DFT results

At the DFT (PBEsol) level, a neutral cadmium vacancy in CdHgSSe in No. 156 (36-atom cell, from the pure elements) (remark: doubtful: it includes the strain energy of another functional's geometry) shows a formation energy E_f of 2.60 eV.
According to HSE06@PBE, the (001) surface of rutile SnO2 in P42/mnm (4.8 Å film) has a calculated smallest direct gap of 2.264 eV. As measured, bulk SnO2 (tetragonal, P42/mnm) has a band gap of 3.54 eV (300 K).
At the SevenNet-0 (machine-learned potential) level, Co₂Fe₅Ni₂Pt in No. 99 shows an isotropic shear modulus μ (Hill approximation) of 52.07 GPa, a VRH Young's modulus of 138.1 GPa, an elastic stiffness c11 of 207.7 GPa, an elastic stiffness c12 of 68.32 GPa, an elastic stiffness c13 of 116.2 GPa and an elastic stiffness c33 of 175.7 GPa.
At the PET-OMat-S (machine-learned potential) level, TiNiCuZn in P4mm shows a bulk elastic modulus of 126 GPa.
At the DFT (PBEsol) level, InGaAl6B4As12 in P1 (remark: doubtful: it includes the strain energy of another functional's geometry) shows a ΔE_mix vs. Cm GaAl₃B₂As₆ and Cm InAl₃B₂As₆ of 1.031 meV/atom.
According to DFT (PBEsol), PdPtW(100) surface in No. 44 (6.9 Å film) has a density of states N(E) averaged over approximately EF ± 0.2 eV of 0.780 states/eV per atom.
At the DFT (PBEsol) level, a neutral Mn-on-Be antisite in Be2MnCo in Fm-3m (32-atom cell, from the pure elements) (remark: doubtful) shows a formation energy E_f of 0.74 eV.
According to PBE+D3(BJ), AgAu(010) surface in No. 59 (6.1 Å film) has an E_vac − EF of 4.69 eV.
According to DFT (r2SCAN), GeSiSn in No. 8 has a ΔE_mix vs. C2/m SnSi₂ and C2/m SnGe₂ of 7.952 meV/atom.
According to DFT (PBE), the (11-20) surface of MgPb in R-3m (8.9 Å film) has an E_vac − EF of 3.68 eV.
At the RPBE level, the (010) facet of sinoite (N₂OSi₂) (11.0 Å film) shows an electron affinity χ of 3.15 eV.
At the DFT (PBEsol) level, La₅LiSi₄ in No. 38 shows a volumetric mass density of 5.098 g/cm³, a mean nearest-neighbour (NN) spacing of 2.776 Å, a lattice parameter a of 4.428 Å, a unit cell dimension b of 10.52 Å, a cell length c of 11.38 Å and a mean nearest-neighbour (NN) distance of lanthanum for a coordination number of 4 of 3.131 Å.
According to PBE+D3(BJ), an ultrathin sheet of ordered In₀.₅Ga₀.₅Se in No. 6 (1 layer) has a cleavage energy Ecl of 0.30 J/m².
According to DFT (LDA), an arsenic-for-germanium substitution (next to 2 Ge and 8 Mo) in Ge₃Mo₅ in No. 140 (16.7% As) has a density of states N(E) averaged over approximately EF ± 0.4 eV of 0.672 states/eV per atom.
According to DFT (PBE), CGe₃Si₄ in No. 156 has an E_form of 0.29 eV per atom.
According to DFT (PBE), a neutral phosphorus vacancy (site 3 of 4) in Al₂InP₃ in No. 25 (24-atom cell, from the pure elements) has a formation energy E_f of 3.47 eV.